Simulation summary

formula & space group & case & method & electron work function [eV] \\
\hline
(0001)-oriented Ba$_{3}$AgRu$_{2}$O$_{9}$ surface & P6$_{3}$/mmc, No. 194 & - & DFT-r2SCAN & 3.92 \\
(1 1 0)-oriented Ni$_{5}$Zn$_{6}$Ga$_{2}$ surface & I-43m, No. 217 & spin-restricted & DFT-r2SCAN & 4.79 \\
Zr2Ta3Hg2C4 & P-3m1 & (0001) surface & DFT-PBEsol & 4.49 \\
Ti3Au4C2 & R-3m & (0001) surface & DFT-r2SCAN & 5.01 \\
(1 0 0)-oriented MgMnO$_{4}$ surface & P-1, No. 2 & - & DFT-r2SCAN & 6.00 \\
(21-31)-oriented YRh$_{5}$ surface & P6/mmm, No. 191 & - & DFT-r2SCAN & 4.40 \\
(1 0 0)-oriented La$_{2}$Pt$_{5}$Bi$_{3}$ surface & Ibam, No. 72 & - & DFT-r2SCAN & 2.70 \\
damiaoite (PtIn$_{2}$) & - & (2 1 1) surface & DFT-r2SCAN & 4.24 \\
(0001)-oriented Ba$_{2}$Pt$_{3}$Ge$_{3}$ surface & P6$_{3}$/mcm, No. 193 & - & r²SCAN+rVV10 & 1.80 \\
(2 1 1)-oriented Mo$_{4}$NiGe$_{3}$ surface & I4/mcm, No. 140 & spin-restricted & DFT-r2SCAN & 4.54 \\
(2 2 -3)-oriented Sc$_{6}$Ta$_{2}$C$_{7}$ surface & C2/m, No. 12 & - & DFT-r2SCAN & 3.90 \\
titanium tritelluride (TiTe$_{3}$) & P2$_{1}$/m, No. 11 & (0 0 1) surface & vdW-DF-cx & 4.82 \\